At the PBEsol ΔSCF on r2SCAN+rVV10 geometries level, a Cl atom (bonded to S; one of 2 alike) of intact adsorbed SOCl2 on Ir(111), with a quarter layer of O in fcc hollows (2×2) (coverage 0.98 per nm²) (remark: not checked against measurements; at best metastable, as a reacted form is lower) shows a BE(Cl 2p3/2) + Φ(adsorbate-free surface) − BE(Cl 2p3/2, Cl bonded to S in SOCl2 gas) of -2.73 eV.

At the PBEsol ΔSCF on r2SCAN+rVV10 geometries level, a Cl atom (bonded to Zr) of intact adsorbed ZrCl4 on amorphous HfO2 with 6.7 F atoms/nm² (surface coverage 0.84 nm⁻²) (remark: not checked against measurements; one small patch, and a learned potential made the glass; the surface is metastable, as it has a lower form; a bond of the surface opens) shows a Cl 2p3/2 binding energy minus that of Cl bonded to Zr in gaseous ZrCl4 of -1.29 eV.

At the HSE06 ΔSCF on r2SCAN+rVV10 geometries level, a Cl atom (in Cl3Si; bonded to Si, and to Ti of the surface; Cl-Si 2.18 Å, Cl-surface Ti 2.66 Å) of the adsorbed product of the step Si2Cl6 → SiCl3* + SiCl3* (SiCl3 = trichlorosilyl) on clean (110) face of TiO2 in the rutile structure (surface coverage 0.87 nm⁻²) (remark: not checked against measurements; the product may have lower forms) shows a Cl 2p3/2 binding energy minus that of Cl bonded to Si in gaseous Si2Cl6 of -1.71 eV.

According to HSE06 ΔSCF on r2SCAN+rVV10 geometries, a Cl atom (in Cl3H5HfN3Ti; bonded to Ti; one of 2 alike) of the adsorbed product of the step Hf-N-H* + TiCl4 → Hf-N-TiCl3* + HCl (earlier: HfCl4 binds at N-H and loses Cl as HCl, then NH3 replaces the grafted group's Cl with NH2, releasing HCl (three times)) on β-Si3N4(0001) (6.0 NH2/nm², 6.0 NH/nm²) (surface coverage 0.67 nm⁻²) (remark: not checked against measurements; the product may have lower forms) has a Cl 2p3/2 binding energy minus that of Cl bonded to Ti in gaseous TiCl4 of -4.34 eV.

At the HSE06 ΔSCF on r2SCAN+rVV10 geometries level, a Cl atom (bonded to Hf, and to Si of the surface; Cl-Hf 2.69 Å, Cl-surface Si 2.26 Å) of intact adsorbed HfCp2Cl2 on surface of dried amorphous SiO2, with exposed Si atoms under strain and 1.4 free OH per square nanometre (surface coverage 0.69 nm⁻²) (remark: not checked against measurements; one small patch, and a learned potential made the glass; the surface is metastable, as it has a lower form) shows a core-level Cl 2p3/2 binding-energy shift (relative to Cl bonded to Hf in gaseous HfCp2Cl2) of 1.44 eV.